First-principles data

amorphous Ni63W20B17 by r2SCAN meta-GGA (remark: a learned potential made the glass; this method failed its lab check) → κ_total(600 K) 11.2 W m⁻¹ K⁻¹
amorphous Cu50Mo50 by r2SCAN meta-GGA (remark: a learned potential made the glass; the alloy has partly unmixed; some cells are partly ordered; this method failed its lab check) → κ_total(100 K) 2.59 W m⁻¹ K⁻¹, κ_total(150 K) 3.68 W m⁻¹ K⁻¹, κ_total(200 K) 4.71 W m⁻¹ K⁻¹, κ_total(250 K) 5.73 W m⁻¹ K⁻¹, κ_total(400 K) 8.79 W m⁻¹ K⁻¹, κ_total(500 K) 10.8 W m⁻¹ K⁻¹
amorphous Mg70Cu24Ag6 (at.%) by r2SCAN meta-GGA (remark: a learned potential made the glass; this method failed its lab check) → κ_total(600 K) 22.6 W m⁻¹ K⁻¹
amorphous Zr62Cu38 by r2SCAN meta-GGA (remark: a learned potential made the glass; this method failed its lab check) → κ_total(600 K) 9.85 W m⁻¹ K⁻¹
amorphous Nb25Ni25Ti25Zr25 by r2SCAN meta-GGA (remark: a learned potential made the glass; this method failed its lab check) → κ_total(100 K) 2.22 W m⁻¹ K⁻¹, κ_total(150 K) 3.13 W m⁻¹ K⁻¹, κ_total(200 K) 3.99 W m⁻¹ K⁻¹, κ_total(250 K) 4.84 W m⁻¹ K⁻¹, κ_total(400 K) 7.40 W m⁻¹ K⁻¹, κ_total(500 K) 9.12 W m⁻¹ K⁻¹
amorphous Ni50B30Ta20 by r2SCAN meta-GGA (remark: a learned potential made the glass; this method failed its lab check) → κ_total(600 K) 8.40 W m⁻¹ K⁻¹
amorphous W44Si56 (at.%) by r2SCAN meta-GGA (remark: a learned potential made the glass; this method failed its lab check) → κ_total(600 K) 6.33 W m⁻¹ K⁻¹
amorphous Zr62N38 (at.%) by r2SCAN meta-GGA (remark: a learned potential made the glass; some cells are partly ordered; this method failed its lab check) → κ_total(600 K) 6.04 W m⁻¹ K⁻¹
amorphous Zr67W21Si12 (at.%) by r2SCAN meta-GGA (remark: a learned potential made the glass; this method failed its lab check) → κ_total(600 K) 9.72 W m⁻¹ K⁻¹
amorphous Zr50Al19B31 (at.%) by r2SCAN meta-GGA (remark: a learned potential made the glass; this method failed its lab check) → κ_total(600 K) 7.39 W m⁻¹ K⁻¹
amorphous W58Ta37Y5 by r2SCAN meta-GGA (remark: a learned potential made the glass; some cells are partly ordered; this method failed its lab check) → κ_total(600 K) 10.6 W m⁻¹ K⁻¹
amorphous Zr51Ta19Cu10P20 (at.%) by r2SCAN meta-GGA (remark: a learned potential made the glass; this method failed its lab check) → κ_total(100 K) 1.65 W m⁻¹ K⁻¹, κ_total(150 K) 2.35 W m⁻¹ K⁻¹, κ_total(200 K) 3.01 W m⁻¹ K⁻¹, κ_total(250 K) 3.67 W m⁻¹ K⁻¹, κ_total(400 K) 5.66 W m⁻¹ K⁻¹, κ_total(500 K) 7.01 W m⁻¹ K⁻¹
amorphous Ni60Hf31Ta9 by r2SCAN meta-GGA (remark: a learned potential made the glass; some cells are partly ordered; this method failed its lab check) → κ_total(100 K) 1.80 W m⁻¹ K⁻¹, κ_total(150 K) 2.54 W m⁻¹ K⁻¹, κ_total(200 K) 3.26 W m⁻¹ K⁻¹, κ_total(250 K) 3.98 W m⁻¹ K⁻¹, κ_total(400 K) 6.12 W m⁻¹ K⁻¹, κ_total(500 K) 7.55 W m⁻¹ K⁻¹
amorphous Zr80N20 (at.%) by r2SCAN meta-GGA (remark: a learned potential made the glass; this method failed its lab check) → κ_total(100 K) 1.68 W m⁻¹ K⁻¹, κ_total(150 K) 2.37 W m⁻¹ K⁻¹, κ_total(200 K) 3.03 W m⁻¹ K⁻¹, κ_total(250 K) 3.68 W m⁻¹ K⁻¹, κ_total(400 K) 5.65 W m⁻¹ K⁻¹, κ_total(500 K) 6.99 W m⁻¹ K⁻¹
amorphous W57Nb12Si31 (at.%) by r2SCAN meta-GGA (remark: a learned potential made the glass; this method failed its lab check) → κ_total(100 K) 1.77 W m⁻¹ K⁻¹, κ_total(150 K) 2.51 W m⁻¹ K⁻¹, κ_total(200 K) 3.22 W m⁻¹ K⁻¹, κ_total(250 K) 3.92 W m⁻¹ K⁻¹, κ_total(400 K) 6.07 W m⁻¹ K⁻¹, κ_total(500 K) 7.54 W m⁻¹ K⁻¹
amorphous Ni55Hf25Zr20 (at.%) by r2SCAN meta-GGA (remark: a learned potential made the glass; this method failed its lab check) → κ_total(600 K) 8.91 W m⁻¹ K⁻¹
amorphous Mo60B40 (at.%) by r2SCAN meta-GGA (remark: a learned potential made the glass; this method failed its lab check) → κ_total(600 K) 10.7 W m⁻¹ K⁻¹
amorphous Mo31W19Si10B40 (at.%) by r2SCAN meta-GGA (remark: a learned potential made the glass; this method failed its lab check) → κ_total(600 K) 9.00 W m⁻¹ K⁻¹
amorphous Cu75Y25 by r2SCAN meta-GGA (remark: a learned potential made the glass; this method failed its lab check) → κ_total(600 K) 13.1 W m⁻¹ K⁻¹
amorphous W52Ta26Si15P7 (at.%) by r2SCAN meta-GGA (remark: a learned potential made the glass; this method failed its lab check) → κ_total(100 K) 1.76 W m⁻¹ K⁻¹, κ_total(150 K) 2.49 W m⁻¹ K⁻¹, κ_total(200 K) 3.20 W m⁻¹ K⁻¹, κ_total(250 K) 3.90 W m⁻¹ K⁻¹, κ_total(400 K) 6.02 W m⁻¹ K⁻¹, κ_total(500 K) 7.49 W m⁻¹ K⁻¹
amorphous Ni57Ta43 (at.%) by r2SCAN meta-GGA (remark: a learned potential made the glass; this method failed its lab check) → κ_total(100 K) 1.93 W m⁻¹ K⁻¹, κ_total(150 K) 2.73 W m⁻¹ K⁻¹, κ_total(200 K) 3.50 W m⁻¹ K⁻¹, κ_total(250 K) 4.26 W m⁻¹ K⁻¹, κ_total(400 K) 6.54 W m⁻¹ K⁻¹, κ_total(500 K) 8.08 W m⁻¹ K⁻¹
amorphous W64Ta36 (at.%) by r2SCAN meta-GGA (remark: a learned potential made the glass; some cells are partly ordered; this method failed its lab check) → κ_total(100 K) 2.24 W m⁻¹ K⁻¹, κ_total(150 K) 3.17 W m⁻¹ K⁻¹, κ_total(200 K) 4.05 W m⁻¹ K⁻¹, κ_total(250 K) 4.92 W m⁻¹ K⁻¹, κ_total(400 K) 7.53 W m⁻¹ K⁻¹, κ_total(500 K) 9.30 W m⁻¹ K⁻¹
amorphous Cu75Zr25 (at.%) by r2SCAN meta-GGA (remark: a learned potential made the glass; some cells are partly ordered; this method failed its lab check) → κ_total(600 K) 10.1 W m⁻¹ K⁻¹
amorphous Ni56Mo21B23 (at.%) by r2SCAN meta-GGA (remark: a learned potential made the glass; this method failed its lab check) → κ_total(100 K) 2.28 W m⁻¹ K⁻¹, κ_total(150 K) 3.28 W m⁻¹ K⁻¹, κ_total(200 K) 4.20 W m⁻¹ K⁻¹, κ_total(250 K) 5.10 W m⁻¹ K⁻¹, κ_total(400 K) 7.76 W m⁻¹ K⁻¹, κ_total(500 K) 9.53 W m⁻¹ K⁻¹
amorphous Zr41Be23Ti14Cu12Ni10 (at.%) by r2SCAN meta-GGA (remark: a learned potential made the glass; this method failed its lab check) → κ_total(100 K) 1.82 W m⁻¹ K⁻¹, κ_total(150 K) 2.56 W m⁻¹ K⁻¹, κ_total(200 K) 3.26 W m⁻¹ K⁻¹, κ_total(250 K) 3.96 W m⁻¹ K⁻¹, κ_total(400 K) 6.06 W m⁻¹ K⁻¹, κ_total(500 K) 7.49 W m⁻¹ K⁻¹
amorphous Ta50N28B22 by r2SCAN meta-GGA (remark: a learned potential made the glass; this method failed its lab check) → κ_total(600 K) 6.38 W m⁻¹ K⁻¹
amorphous W58Ta15B27 (at.%) by r2SCAN meta-GGA (remark: a learned potential made the glass; this method failed its lab check) → κ_total(100 K) 1.88 W m⁻¹ K⁻¹, κ_total(150 K) 2.66 W m⁻¹ K⁻¹, κ_total(200 K) 3.39 W m⁻¹ K⁻¹, κ_total(250 K) 4.11 W m⁻¹ K⁻¹, κ_total(400 K) 6.29 W m⁻¹ K⁻¹, κ_total(500 K) 7.79 W m⁻¹ K⁻¹
amorphous Ca59Zr20Ti16P5 (at.%) by r2SCAN meta-GGA (remark: a learned potential made the glass; the alloy has partly unmixed; this method failed its lab check) → κ_total(100 K) 1.87 W m⁻¹ K⁻¹, κ_total(150 K) 2.68 W m⁻¹ K⁻¹, κ_total(200 K) 3.45 W m⁻¹ K⁻¹, κ_total(250 K) 4.22 W m⁻¹ K⁻¹, κ_total(400 K) 6.47 W m⁻¹ K⁻¹, κ_total(500 K) 7.95 W m⁻¹ K⁻¹
amorphous Ca68Zr20Mg5B7 (at.%) by r2SCAN meta-GGA (remark: a learned potential made the glass; the alloy has partly unmixed; this method failed its lab check) → κ_total(600 K) 12.6 W m⁻¹ K⁻¹
amorphous Al90Y10 by r2SCAN meta-GGA (remark: a learned potential made the glass; some cells are partly ordered; this method failed its lab check) → κ_total(100 K) 4.92 W m⁻¹ K⁻¹, κ_total(150 K) 7.24 W m⁻¹ K⁻¹, κ_total(200 K) 9.45 W m⁻¹ K⁻¹, κ_total(250 K) 11.6 W m⁻¹ K⁻¹, κ_total(400 K) 17.9 W m⁻¹ K⁻¹, κ_total(500 K) 22.0 W m⁻¹ K⁻¹
amorphous W50B26Ta24 by r2SCAN meta-GGA (remark: a learned potential made the glass; this method failed its lab check) → κ_total(100 K) 1.84 W m⁻¹ K⁻¹, κ_total(150 K) 2.61 W m⁻¹ K⁻¹, κ_total(200 K) 3.36 W m⁻¹ K⁻¹, κ_total(250 K) 4.09 W m⁻¹ K⁻¹, κ_total(400 K) 6.26 W m⁻¹ K⁻¹, κ_total(500 K) 7.72 W m⁻¹ K⁻¹
amorphous Ni50Pd50 (at.%) by r2SCAN meta-GGA (remark: a learned potential made the glass; some cells are partly ordered; this method failed its lab check) → κ_total(600 K) 24.3 W m⁻¹ K⁻¹